Relaxed structures from a DFT study of these cases:
- interstitial N in Al2Ti (Cmmm)
- interstitial N next to a vacancy of Ti in Al2Ti (Cmmm)
- interstitial N next to a vacancy of Al in Al2Ti (Cmmm)

They can include metastable forms and reference structures, such as a clean host or a free molecule. Learned potentials proposed many of the starting structures, and made any amorphous part.

A periodic cell (Al143NTi72), relaxed in r2SCAN:
216
Lattice="-11.747 0 11.9692 11.747 0 11.9692 -11.747 12.0779 0" pbc="T T T"
N 0 1.803 1.995
Al -1.942 2.089 1.995
Al -3.908 3.968 1.995
Al -5.876 6.04 1.995
Al -7.848 8.13 1.995
Al -9.829 10.025 1.995
Ti -3.882 1.88 3.976
Ti 0 1.921 3.957
Ti -5.868 4.15 3.987
Ti -1.959 4.168 3.996
Al -7.833 6.036 3.989
Al -3.92 6.049 3.991
Ti -9.796 7.923 3.997
Ti -5.882 7.933 3.988
Ti -11.747 10.131 4.002
Ti -7.835 10.176 3.988
Al -13.687 12.042 3.987
Al -9.807 12.042 3.987
Al -5.864 2.08 5.978
Al -1.962 2.092 5.988
Al 1.962 2.092 5.988
Al -7.827 3.951 5.982
Al -3.917 3.954 5.985
Al 0 3.962 5.981
Al -9.788 6.032 5.988
Al -5.875 6.037 5.984
Al -1.962 6.045 5.986
Al -11.747 8.105 5.998
Al -7.829 8.119 5.989
Al -3.92 8.125 5.985
Al -13.708 9.984 5.989
Al -9.786 9.984 5.989
Al -5.877 9.995 5.984
Al -15.649 12.077 5.979
Al -11.747 12.069 5.962
Al -7.845 12.077 5.979
Al -5.874 0 7.979
Al -1.958 -0.001 7.976
Al 1.958 -0.001 7.976
Al 5.874 0 7.979
Ti -7.829 1.886 7.974
Ti -3.918 1.886 7.985
Ti 0 1.881 7.972
Ti 3.918 1.886 7.985
Ti -9.788 4.146 7.981
Ti -5.874 4.145 7.979
Ti -1.959 4.146 7.978
Ti 1.959 4.146 7.978
Al -11.747 6.037 7.983
Al -7.829 6.036 7.981
Al -3.918 6.036 7.978
Al 0 6.037 7.976
Ti -13.709 7.926 7.982
Ti -9.785 7.926 7.982
Ti -5.874 7.926 7.979
Ti -1.962 7.926 7.977
Ti -15.663 10.191 7.981
Ti -11.747 10.186 7.971
Ti -7.831 10.191 7.981
Ti -3.916 10.191 7.978
Al -3.919 0 9.977
Al 3.919 0 9.977
Al -9.785 2.092 9.971
Al -5.883 2.08 9.981
Al -1.959 2.08 9.974
Al 1.959 2.08 9.974
Al 5.883 2.08 9.981
Al 0 3.95 9.972
Al -11.747 3.962 9.978
Al -7.83 3.954 9.974
Al -3.92 3.951 9.977
Al 3.92 3.951 9.977
Al -13.709 6.045 9.973
Al -9.785 6.045 9.973
Al -5.872 6.037 9.975
Al -1.959 6.032 9.971
Al 1.959 6.032 9.971
Al -15.667 8.125 9.974
Al -11.747 8.126 9.971
Al -7.827 8.125 9.974
Al -3.918 8.119 9.97
Al 0 8.105 9.961
Al -17.624 9.995 9.975
Al -13.706 9.996 9.973
Al -9.788 9.996 9.973
Al -5.87 9.995 9.975
Al -1.961 9.984 9.97
Al -19.592 12.077 9.98
Al -11.747 12.076 9.973
Al -3.902 12.077 9.98
Al -5.885 0 11.971
Al -1.961 0.001 11.97
Al 1.961 0.001 11.97
Al 5.885 0 11.971
Ti -11.747 1.921 12.002
Ti -7.865 1.88 11.983
Ti -3.923 1.889 11.971
Ti 0 1.886 11.97
Ti 3.923 1.889 11.971
Ti 7.865 1.88 11.983
Ti -1.958 4.144 11.969
Ti 1.958 4.144 11.969
Ti -13.706 4.168 11.963
Ti -9.788 4.168 11.963
Ti -5.879 4.15 11.972
Ti 5.879 4.15 11.972
Al -15.667 6.049 11.968
Al -7.827 6.049 11.968
Al -3.914 6.036 11.97
Al 0 6.03 11.969
Al 3.914 6.036 11.97
Al -11.747 6.06 11.959
Ti -17.629 7.933 11.971
Ti -13.71 7.939 11.967
Ti -9.784 7.939 11.967
Ti -5.865 7.933 11.971
Ti -1.951 7.923 11.962
Ti 1.951 7.923 11.962
Ti 0 10.131 11.957
Ti -19.582 10.176 11.971
Ti -15.665 10.188 11.969
Ti -11.747 10.193 11.97
Ti -7.829 10.188 11.969
Ti -3.912 10.176 11.971
Al -21.554 12.042 11.972
Al -1.94 12.042 11.972
Al -3.923 0 13.964
Al 0 0.001 13.964
Al 3.923 0 13.964
Al -9.805 2.089 13.964
Al -5.894 2.083 13.964
Al -1.961 2.081 13.964
Al 1.961 2.081 13.964
Al 5.894 2.083 13.964
Al 0 3.948 13.964
Al -11.747 3.966 13.964
Al -7.839 3.968 13.964
Al -3.919 3.952 13.964
Al 3.919 3.952 13.964
Al -5.871 6.04 13.964
Al -1.953 6.033 13.964
Al 1.953 6.033 13.964
Al -13.708 6.055 13.964
Al -9.786 6.055 13.964
Al -15.665 8.127 13.964
Al -11.747 8.132 13.964
Al -7.829 8.127 13.964
Al -3.899 8.13 13.964
Al 0 8.135 13.964
Al -17.622 9.994 13.964
Al -13.706 10.001 13.964
Al -9.788 10.001 13.964
Al -5.872 9.994 13.964
Al -1.918 10.025 13.964
Al -19.604 12.065 13.964
Al -3.89 12.065 13.964
Ti -7.865 1.88 15.945
Al -5.885 0 15.957
Al -1.961 0.001 15.958
Al 1.961 0.001 15.958
Al 5.885 0 15.957
Ti -3.923 1.889 15.958
Ti 0 1.886 15.958
Ti 3.923 1.889 15.958
Ti -1.958 4.144 15.959
Ti 1.958 4.144 15.959
Ti -9.788 4.168 15.965
Ti -5.879 4.15 15.956
Al -7.827 6.049 15.96
Al -3.914 6.036 15.959
Al 0 6.03 15.96
Al -11.747 6.06 15.969
Ti -13.71 7.939 15.962
Ti -9.784 7.939 15.962
Ti -5.865 7.933 15.957
Ti -1.951 7.923 15.966
Ti -15.665 10.188 15.96
Ti -11.747 10.193 15.958
Ti -7.829 10.188 15.96
Ti -3.912 10.176 15.957
Al -5.883 2.08 17.947
Al -3.919 0 17.951
Al 3.919 0 17.951
Al -1.959 2.08 17.955
Al 1.959 2.08 17.955
Al 0 3.95 17.957
Al -7.83 3.954 17.954
Al -3.92 3.951 17.951
Al -9.785 6.045 17.955
Al -5.872 6.037 17.953
Al -1.959 6.032 17.957
Al -11.747 8.126 17.957
Al -7.827 8.125 17.954
Al -3.918 8.119 17.958
Al -13.706 9.996 17.955
Al -9.788 9.996 17.955
Al -5.87 9.995 17.954
Al -11.747 12.076 17.956
Ti -3.918 1.886 19.944
Ti -5.874 4.145 19.949
Al -7.829 6.036 19.948
Al -3.918 6.036 19.95
Ti -9.785 7.926 19.946
Ti -5.874 7.926 19.949
Ti -7.831 10.191 19.947
Al -1.958 -0.001 19.952
Al 1.958 -0.001 19.952
Ti 0 1.881 19.956
Ti -1.959 4.146 19.95
Ti -11.747 10.186 19.957
Al -1.962 2.092 21.94
Al -3.917 3.954 21.943
Al -5.875 6.037 21.944
Al -7.829 8.119 21.939
Al -9.786 9.984 21.939
Al -11.747 12.069 21.966

A periodic cell (Al143NTi72), relaxed in r2SCAN:
216
Lattice="-11.747 0 11.9692 11.747 0 11.9692 -11.747 12.0779 0" pbc="T T T"
Al -1.926 2.108 2.021
Al -3.905 3.954 1.997
Al -5.874 6.039 1.995
Al -7.842 8.124 1.997
Al -9.821 9.97 2.021
Al -1.908 0 3.907
Al 1.908 0 3.907
Ti -3.907 1.891 3.989
Ti 0 1.946 3.99
Ti -5.87 4.148 3.988
Ti -1.954 4.166 4.002
Al -7.83 6.033 3.99
Al -3.917 6.045 3.99
Ti -9.793 7.912 4.002
Ti -5.877 7.93 3.988
Ti -11.747 10.132 3.99
Ti -7.84 10.187 3.989
Al 0 0 5.938
Al -3.896 0 5.972
Al 3.896 0 5.972
Al -5.871 2.08 5.983
Al -1.958 2.085 5.974
Al 1.958 2.085 5.974
Al -7.827 3.954 5.985
Al -3.919 3.955 5.985
Al 0 3.967 5.993
Al -9.786 6.034 5.987
Al -5.874 6.039 5.984
Al -1.961 6.044 5.987
Al -11.747 8.111 5.993
Al -7.828 8.123 5.985
Al -3.92 8.124 5.985
Al -13.705 9.993 5.974
Al -9.789 9.993 5.974
Al -5.876 9.998 5.983
Al -5.876 0 7.984
Al -1.958 0 7.972
Al 1.958 0 7.972
Al 5.876 0 7.984
Ti -7.832 1.887 7.978
Ti -3.919 1.887 7.976
Ti 0 1.882 7.959
Ti 3.919 1.887 7.976
Ti -5.875 4.148 7.981
Ti -1.963 4.143 7.976
Ti 1.963 4.143 7.976
Ti -9.782 4.16 7.976
Al -11.747 6.049 7.976
Al -7.826 6.045 7.979
Al -3.921 6.033 7.979
Al 0 6.029 7.976
Ti -13.71 7.935 7.976
Ti -9.784 7.935 7.976
Ti -5.872 7.93 7.981
Ti -1.965 7.918 7.976
Ti -15.666 10.191 7.976
Ti -11.747 10.195 7.959
Ti -7.828 10.191 7.976
Ti -3.915 10.191 7.978
Al -7.884 0 9.985
Al -3.923 0 9.973
Al 0 0 9.967
Al 3.923 0 9.973
Al 7.884 0 9.985
Al -9.783 2.117 9.955
Al -5.889 2.078 9.98
Al -1.959 2.077 9.969
Al 1.959 2.077 9.969
Al 5.889 2.078 9.98
Al -3.922 3.945 9.975
Al 0 3.943 9.968
Al 3.922 3.945 9.975
Al -11.747 3.994 9.951
Al -7.828 3.962 9.975
Al -5.874 6.039 9.977
Al -1.961 6.02 9.969
Al 1.961 6.02 9.969
Al -13.708 6.057 9.969
Al -9.786 6.057 9.969
Al -15.669 8.133 9.975
Al -11.747 8.135 9.968
Al -7.825 8.133 9.975
Al -3.919 8.116 9.975
Al 0 8.084 9.951
Al -17.636 10 9.98
Al -13.706 10 9.969
Al -9.788 10 9.969
Al -5.858 10 9.98
Al -1.964 9.961 9.955
Al -5.903 0 11.967
Al -1.963 0 11.968
Al 1.963 0 11.968
Al 5.903 0 11.967
Ti -7.878 1.888 11.983
Ti -3.925 1.885 11.968
Ti 0 1.884 11.969
Ti 3.925 1.885 11.968
Ti 7.878 1.888 11.983
Ti -11.747 2.006 11.956
Ti -5.882 4.147 11.972
Ti -1.959 4.137 11.968
Ti 1.959 4.137 11.968
Ti 5.882 4.147 11.972
Ti -13.708 4.183 11.961
Ti -9.786 4.183 11.961
Al -15.665 6.05 11.97
Al -7.829 6.05 11.97
Al -3.918 6.028 11.97
Al 0 6.018 11.969
Al 3.918 6.028 11.97
Al -11.747 6.06 11.969
Ti -17.629 7.931 11.972
Ti -13.706 7.941 11.968
Ti -9.788 7.941 11.968
Ti -5.865 7.931 11.972
Ti -1.961 7.895 11.961
Ti 1.961 7.895 11.961
Ti 0 10.072 11.956
Ti -19.625 10.19 11.983
Ti -15.672 10.193 11.968
Ti -11.747 10.194 11.969
Ti -7.822 10.193 11.968
Ti -3.869 10.19 11.983
Al -9.836 0 12.115
Al 9.836 0 12.115
Al -7.83 0 13.986
Al -3.928 0 13.964
Al 0 0 13.965
Al 3.928 0 13.964
Al 7.83 0 13.986
Al -9.821 2.108 13.99
Al -5.885 2.084 13.964
Al -1.961 2.077 13.964
Al 1.961 2.077 13.964
Al 5.885 2.084 13.964
Al -3.92 3.948 13.964
Al 0 3.943 13.966
Al 3.92 3.948 13.964
Al -11.747 3.978 13.976
Al -7.842 3.954 13.966
Al -5.874 6.039 13.964
Al -1.957 6.022 13.967
Al 1.957 6.022 13.967
Al -13.704 6.056 13.967
Al -9.79 6.056 13.967
Al -15.667 8.13 13.964
Al -11.747 8.135 13.966
Al -7.828 8.13 13.964
Al -3.905 8.124 13.966
Al 0 8.1 13.976
Al -17.632 9.994 13.964
Al -13.708 10 13.964
Al -9.786 10 13.964
Al -5.862 9.994 13.964
Al -1.926 9.97 13.99
Al -5.877 0 15.964
Al -1.96 0 15.959
Al 1.96 0 15.959
Al 5.877 0 15.964
Ti -7.84 1.891 15.959
Ti -3.919 1.89 15.961
Ti 0 1.885 15.963
Ti 3.919 1.89 15.961
Ti -5.877 4.148 15.957
Ti -1.961 4.139 15.963
Ti 1.961 4.139 15.963
Ti -9.793 4.166 15.971
Al -7.83 6.045 15.96
Al -3.917 6.033 15.96
Al 0 6.022 15.961
Al -11.747 6.056 15.961
Ti -13.708 7.939 15.963
Ti -9.786 7.939 15.963
Ti -5.87 7.93 15.957
Ti -1.954 7.912 15.971
Ti -15.666 10.188 15.961
Ti -11.747 10.193 15.963
Ti -7.828 10.188 15.961
Ti -3.907 10.187 15.959
Al -3.918 0 17.954
Al 0 0 17.963
Al 3.918 0 17.954
Al -5.876 2.08 17.953
Al -1.959 2.083 17.96
Al 1.959 2.083 17.96
Al -7.828 3.955 17.954
Al -3.92 3.954 17.954
Al 0 3.954 17.958
Al -9.786 6.044 17.957
Al -5.874 6.039 17.953
Al -1.961 6.034 17.957
Al -11.747 8.124 17.958
Al -7.827 8.124 17.954
Al -3.919 8.123 17.954
Al -13.706 9.995 17.96
Al -9.788 9.995 17.96
Al -5.871 9.998 17.953
Ti -3.915 1.887 19.948
Ti -1.965 4.16 19.946
Al -7.826 6.033 19.948
Al -3.921 6.045 19.948
Ti -9.782 7.918 19.946
Ti -7.832 10.191 19.948
Al -1.966 0 19.951
Al 1.966 0 19.951
Ti 0 1.896 19.963
Ti -5.872 4.148 19.95
Ti -5.875 7.93 19.95
Ti -11.747 10.181 19.963
Al 0 0 21.893
Al -1.964 2.117 21.925
Al -3.919 3.962 21.944
Al -5.874 6.039 21.946
Al -7.828 8.116 21.944
Al -9.783 9.961 21.925
N 0 0 23.836

A periodic cell (Al143NTi72), relaxed in r2SCAN:
216
Lattice="-11.747 0 11.9692 11.747 0 11.9692 -11.747 12.0779 0" pbc="T T T"
Al -1.956 2.077 1.995
Al -3.918 3.957 1.995
Al -5.885 6.049 1.995
Al -7.85 8.155 2.007
Al -11.769 12.061 2.013
Al -9.789 12.026 3.938
Al -1.963 0.001 3.997
Ti -3.918 1.891 3.989
Ti 0.004 1.889 3.992
Ti -1.957 4.146 3.986
Ti -5.877 4.152 3.987
Al -7.833 6.05 3.985
Al -3.916 6.039 3.987
Ti -9.789 7.947 3.993
Ti -5.87 7.933 3.992
Ti -11.773 10.171 3.995
Ti -7.805 10.171 3.995
Al -3.915 0.003 5.983
Al 0.007 0 5.976
Al 3.909 0 5.976
Al -5.873 2.088 5.982
Al -1.955 2.084 5.982
Al 1.958 2.075 5.98
Al -7.832 3.961 5.98
Al -3.915 3.956 5.982
Al 0.002 3.952 5.985
Al -9.789 6.044 5.979
Al -5.876 6.039 5.983
Al -1.958 6.036 5.983
Al -11.75 8.124 5.985
Al -7.828 8.124 5.985
Al -3.916 8.121 5.984
Al -13.71 9.995 5.99
Al -9.789 10 5.958
Al -5.869 9.995 5.99
Al -5.864 0.008 7.972
Al -1.952 0.001 7.975
Al 1.958 0 7.974
Al 5.868 0.001 7.975
Ti -7.829 1.897 7.972
Ti -3.91 1.894 7.978
Ti 0.004 1.89 7.977
Ti 3.912 1.89 7.977
Ti -5.875 4.15 7.98
Ti -1.957 4.149 7.98
Ti 1.958 4.149 7.982
Ti -9.789 4.155 7.975
Al -11.746 6.039 7.98
Al -7.832 6.039 7.98
Al -3.919 6.035 7.978
Al -0.002 6.035 7.981
Ti -13.703 7.926 7.982
Ti -9.789 7.931 7.974
Ti -5.875 7.926 7.982
Ti -1.968 7.923 7.973
Ti -15.657 10.19 7.975
Ti -11.744 10.187 7.97
Ti -7.835 10.187 7.97
Ti -3.922 10.19 7.975
Al -0.032 8.098 9.949
Al -7.802 0.025 9.956
Al -3.906 0.003 9.971
Al 7.821 0.003 9.971
Al -9.789 2.066 9.965
Al -5.869 2.09 9.976
Al -1.952 2.085 9.973
Al 1.958 2.084 9.975
Al 5.868 2.085 9.973
Al -11.744 3.947 9.977
Al -7.835 3.947 9.977
Al -3.914 3.957 9.976
Al 0.001 3.958 9.977
Al 3.914 3.958 9.977
Al -13.702 6.036 9.976
Al -9.789 6.034 9.976
Al -5.877 6.036 9.976
Al -1.961 6.036 9.975
Al 1.958 6.04 9.986
Al -15.658 8.12 9.975
Al -11.745 8.122 9.974
Al -7.833 8.122 9.974
Al -3.921 8.12 9.975
Al -17.599 9.992 9.957
Al -13.702 9.993 9.974
Al -9.789 9.994 9.972
Al -5.877 9.993 9.974
Al -1.98 9.992 9.957
Al -11.744 12.077 9.972
Al -7.834 12.077 9.972
Ti -19.538 10.205 11.943
Ti -0.04 10.205 11.943
Al -5.841 0.023 11.967
Al 1.958 0 11.969
Al 9.756 0.023 11.967
Ti -11.736 1.855 11.974
Ti -7.843 1.855 11.974
Ti -3.902 1.896 11.97
Ti 0.001 1.891 11.969
Ti 3.914 1.891 11.969
Ti 7.818 1.896 11.97
Ti -13.703 4.146 11.971
Ti -9.789 4.126 11.97
Ti -5.875 4.146 11.971
Ti -1.955 4.151 11.972
Ti 1.958 4.158 11.972
Ti 5.87 4.151 11.972
Al -15.662 6.039 11.972
Al -11.744 6.033 11.97
Al -7.834 6.033 11.97
Al -3.916 6.039 11.972
Al 0.003 6.051 11.977
Al 3.913 6.051 11.977
Ti -17.624 7.927 11.968
Ti -13.702 7.928 11.969
Ti -9.789 7.927 11.97
Ti -5.877 7.928 11.969
Ti -1.954 7.927 11.968
Ti 1.958 7.988 11.986
Ti -15.667 10.191 11.971
Ti -11.745 10.187 11.971
Ti -7.834 10.187 11.971
Ti -3.911 10.191 11.971
Al -21.536 12.03 12.038
Al -13.7 12.077 11.969
Al -5.879 12.077 11.969
Al -3.908 0.003 13.966
Al 0.002 0 13.965
Al 3.914 0 13.965
Al 7.824 0.003 13.966
Al -9.789 2.071 13.98
Al -5.875 2.077 13.964
Al -1.953 2.086 13.966
Al 1.958 2.087 13.963
Al 5.869 2.086 13.966
Al -11.745 3.947 13.963
Al -7.834 3.947 13.963
Al -3.914 3.957 13.964
Al 0.003 3.961 13.963
Al 3.913 3.961 13.963
Al -13.701 6.038 13.964
Al -9.789 6.034 13.963
Al -5.877 6.038 13.964
Al -1.946 6.049 13.964
Al 1.958 6.061 13.961
Al -15.662 8.122 13.963
Al -11.745 8.121 13.966
Al -7.833 8.121 13.966
Al -3.917 8.122 13.963
Al 0.018 8.155 13.976
Al -17.621 9.997 13.967
Al -13.703 9.993 13.965
Al -9.789 9.993 13.967
Al -5.876 9.993 13.965
Al -1.958 9.997 13.967
Al -19.556 12.061 13.983
Al -5.869 0.001 15.967
Al -1.955 0 15.96
Al 1.958 0.002 15.962
Al 5.871 0 15.96
Ti -7.835 1.889 15.962
Ti -3.913 1.891 15.958
Ti 0.001 1.893 15.958
Ti 3.915 1.893 15.958
Ti -9.789 4.15 15.962
Ti -5.875 4.146 15.956
Ti -1.954 4.152 15.956
Ti 1.958 4.156 15.954
Al -11.746 6.038 15.96
Al -7.832 6.038 15.96
Al -3.915 6.039 15.956
Al 0.002 6.05 15.955
Ti -13.702 7.929 15.962
Ti -9.789 7.928 15.964
Ti -5.876 7.929 15.962
Ti -1.961 7.933 15.961
Ti -15.663 10.187 15.959
Ti -11.743 10.187 15.964
Ti -7.835 10.187 15.964
Ti -3.916 10.187 15.959
Al 1.958 2.091 17.949
Al 0.001 3.961 17.949
Al -3.916 0.003 17.953
Al 0 0.004 17.955
Al 3.916 0.004 17.955
Al -5.876 2.084 17.951
Al -1.958 2.088 17.951
Al -7.833 3.952 17.954
Al -3.916 3.956 17.951
Al -9.789 6.039 17.959
Al -5.873 6.036 17.952
Al -1.956 6.039 17.953
Al -11.746 8.123 17.962
Al -7.833 8.123 17.962
Al -3.915 8.121 17.953
Al -13.705 9.994 17.955
Al -9.789 9.995 17.969
Al -5.873 9.994 17.955
Al -1.967 0.008 19.942
Ti -3.921 1.894 19.948
Ti -0.002 1.897 19.942
Ti -5.874 4.149 19.949
Ti -1.956 4.15 19.95
Al -3.913 6.035 19.948
Ti -5.863 7.923 19.942
Al 1.958 0.023 19.955
Al -7.829 6.035 19.95
Ti -9.789 7.922 19.972
Ti -11.758 10.2 19.961
Ti -7.82 10.2 19.961
Al -9.789 10 21.847
Al -0.029 0.025 21.925
Al -1.963 2.09 21.945
Al -3.917 3.957 21.946
Al -5.87 6.036 21.945
Al -7.8 8.098 21.918
N -9.789 10.098 23.812
